Computed values

monoclinic Pb2SiO6 (C2/c, no. 15) was studied in HSE06, where its theoretical Eg equals 1.33 eV.

Within r2SCAN, a monoclinic TlMg16Ga7P8N32(100) slab (Cm, no. 8) is found to have an E_surf of 1.55 J/m^2.

Within r2SCAN, orthorhombic Ba5Ga4Se10 (Cmme, no. 67) is found to have a G of 21 GPa and a Young's modulus E of 53 GPa.

rhombohedral AgSb2Te4 (R-3m, no. 166) was studied in r²SCAN+rVV10, where its mass per unit volume equals 6.84 g/cm3, its decomposition energy (negative if stable) equals -1 meV per atom, its atomisation energy per atom equals 2.80 eV atom⁻¹ and its total DOS at the Fermi energy equals 0.41 per eV per atom.

Within r2SCAN, Cs4BaCl6 (R-3c) is found to have a formation energy per atom of -2.42 eV atom⁻¹.

Within r²SCAN+rVV10, a monoclinic KNa3Ga4Se6(131) slab (C2/m, no. 12) is found to have an E_surf of 0.45 J/m^2.

Within r2SCAN, tetragonal TiTa2B2 (P4/mbm, no. 127) is found to have a specific surface energy of the easiest face in its most favourable termination of 2.65 J/m^2.

The (110) surface of Cu2ZnGeTe3S (P1) was studied in r2SCAN (remark: may be polar), where its E_surf equals 0.40 J/m^2.

Within r2SCAN, rhombohedral Ba3La4O9 (R3, no. 146) is found to have a mass per unit volume of 5.84 g/cm3, a decomposition energy (negative if stable) of 55 meV per atom and an atomisation energy per atom of 6.25 eV atom⁻¹.

cubic Ba2CaIrO6 (Fm-3m, no. 225) was studied in r2SCAN, where its mass per unit volume equals 6.83 g/cm3, its decomposition energy (negative if stable) equals -97 meV per atom and its atomisation energy per atom equals 5.41 eV atom⁻¹.

Within r2SCAN, orthorhombic Y2Al (Pnma, no. 62) is found to have a formation energy per atom of -0.34 eV atom⁻¹.

Within HSE06, MgZnTe2 (P-4m2) is found to have a theoretical minimum direct band gap of 2.55 eV and a theoretical band gap including spin-orbit coupling of 2.25 eV.

Sc2SnO5 (C2/c) was studied in HSE06, where its static k value equals 10.9.

Within r²SCANh, monoclinic La24BiIn7O48 (Cm, no. 8) is found to have a theoretical band gap including spin-orbit coupling of 3.35 eV, a mass per unit volume of 6.45 g/cm3 and a decomposition energy (negative if stable) of 34 meV per atom.

Within r2SCAN, tetragonal WRu3Si2 (P4/mmm, no. 123) is found to have a G of 144 GPa and a Young's modulus E of 372 GPa.

Within PBEsol, Pt2Mo-type MoNi2 is found to have a G of 108 GPa and a Young's modulus E of 284 GPa.